rhombohedral N3Na by GGA-PBEsol → total (electronic + ionic) dielectric constant 5; vs experiment: static permittivity = 6.4
wurtzite InN (P63mc) by HSE → calculated band gap Eg 0.7 eV; vs experiment: band gap = 0.7 eV (wurtzite, 298 K, approximate)